formula; space group; theory; volume [Å³/atom]
rhombohedral AlGa3P3As; R3m, rhombohedral; SevenNet-0 (machine-learned potential); 21.5